{"compound": "tetragonal ordered In0.5Ga0.5Te", "space_group": "P4/mmm", "system": "at 3 GPa", "method": "AM05", "density of states within about 0.2 eV of the Fermi level [states/eV per atom]": 0.431}
{"compound": "orthorhombic ZrPtPdZn", "space_group": "Imm2", "method": "MS-B86bl", "density of states within about 0.2 eV of the Fermi level [states/eV per atom]": 0.543, "mean Fermi velocity [10⁵ m/s]": 5.207}
{"compound": "orthorhombic V2W2C3", "space_group": "Imm2", "method": "MS1", "density of states within about 0.2 eV of the Fermi level [states/eV per atom]": 0.518}
{"compound": "monoclinic ordered Sn0.1Si0.3Ge0.6", "space_group": "Cm", "method": "DFT-PBEsol", "bulk modulus [GPa]": 71}
{"compound": "BaAl2Ge2O8", "space_group": "P-3", "method": "DFT-r2SCAN", "mean electron effective mass [electron masses]": 0.45}
{"compound": "rhombohedral CuPd3Ni4", "space_group": "R-3m", "method": "EAM (force field)", "volume [Å³ per atom]": 12.8}
{"compound": "Zn3Al", "space_group": "Imm2", "method": "DFT-HSE06", "formation energy [eV per atom]": 0.06}
{"compound": "orthorhombic Sn3MgO4", "space_group": "Amm2", "method": "DFT-HSE06", "calculated smallest direct gap [eV]": 2.964, "hole mass (harmonic mean over directions) [m_e]": 0.732}
{"compound": "tetragonal ordered Mg0.4Zn0.6S0.8Se0.2", "space_group": "I-4m2", "method": "DFT-r2SCAN", "lowest optical phonon at the zone centre (negative if imaginary) [cm⁻¹]": 59.87, "mean electronic relative permittivity": 4.815, "long-wavelength refractive index (mean over directions)": 2.194, "birefringence (extraordinary less ordinary index)": -0.032}
{"compound": "tetragonal BaCa4Cd", "space_group": "P4/mmm", "system": "-3% biaxial strain in the (001) plane", "method": "AM05", "remark": "without LO-TO splitting", "highest zone-center phonon frequency [cm⁻¹]": 165}
{"compound": "monoclinic ordered Cd0.2Hg0.2Zn0.6S0.6Te0.4", "space_group": "Cm", "method": "DFT-r2SCAN", "remark": "without LO-TO splitting", "highest zone-center phonon frequency [cm⁻¹]": 311}
{"compound": "trigonal LaPbSbO6", "space_group": "P312", "system": "-1% biaxial strain in the (11-20) plane", "method": "DFT-r2SCAN", "strain normal to the (11-20) plane [%]": 0.981}
{"compound": "hexagonal W4NiGaC2", "space_group": "P-6m2", "method": "DFT-HSE06", "elastic constant C44 [GPa]": 106.4, "Poisson's ratio (Hill average)": 0.317, "longitudinal speed of sound in a polycrystal [km/s]": 5.258, "transverse speed of sound in a polycrystal [km/s]": 2.723, "elastic Debye temperature [K]": 388.0}
{"compound": "monoclinic ordered SrMgAg2Al0.5In1.5", "space_group": "Cm", "method": "AM05", "calculated band gap [eV]": 0.00}
{"compound": "monoclinic ordered Cd0.25Hg0.75S0.25Se0.5Te0.25", "space_group": "Cm", "method": "DFT-HSE06", "volume [Å³ per atom]": 29.8}
{"compound": "tetragonal Ag2Pd2SnSb", "space_group": "P4mm", "method": "OFR2", "volume [Å³ per atom]": 18.5}